First-principles data

Formula & Symmetry & System & Theory & Mean radial displacement of the defect's first coordination shell (positive outward) [Å] & max. displacement of host atoms [Å] \\
\hline
CuH$_3$NCl & I2$_1$3, #199 & neutral Va$_\text{N}$ defect, supercell size: 48 atoms & r2SCAN & -0.263 & 1.359 \\
Ru$_5$VTa$_2$ & Pbam, #55 & neutral Ta$_\text{V}$ defect, supercell size: 32 atoms & r2SCAN & 0.054 & 0.071 \\
Cu$_5$Pt & Cm, #8 & neutral Cu$_\text{Pt}$ defect, supercell size: 36 atoms & r2SCAN & -0.034 & 0.050 \\
InAl5Sb6 & Pm & neutral Sb vacancy (site 5 of 6), 24-atom cell & r2SCAN & -0.174 & 0.680 \\
Mo$_5$Ta$_3$ & I4mm, #107 & neutral Va$_\text{Mo}$ defect (site 4 of 4), supercell size: 32 atoms & r2SCAN & -0.028 & 0.121 \\
Ir$_2$ZrCa & P4/mmm, #123 & neutral Ca$_\text{Zr}$ defect, supercell size: 32 atoms & r2SCAN & 0.090 & 0.091 \\
YScGa2N4 & P2/m & neutral N-on-Sc antisite, 32-atom cell & r2SCAN & 0.041 & 0.575 \\
MoBiO4 & Pnc2 & neutral Bi-on-Mo antisite, 24-atom cell & r2SCAN & 0.257 & 0.835 \\